Calculated properties

When a 2D sheet of ZrS2 (strained +2% along both in-plane axes) is calculated with PBEsol, the strain energy Es is 8.452 meV per atom and the mean in-plane 2D stress (positive = tensile) is 1.718 N/m.